rev-vdW-DF2 gives cyclo[CH(O)CHCHCHCH] adsorbed on Ru(10-11) a net Bader charge of the adsorbate of -0.92 e, a ΔWF on adsorption, 0.93 nm² per adsorbate of -0.73 eV and an ω_max of the adsorbate (harmonic) of 3061 cm-1.

rev-vdW-DF2 gives CO adsorbed on the Mo(110) surface precovered with 6.2 × 10^14 O atoms/cm² (1.12 nm² surface supercell) a net Bader charge of the adsorbate of -0.50 e, a work function change upon adsorption, ΔΦ of 0.21 eV and an ω_max of the adsorbate (harmonic) of 1836 cm-1.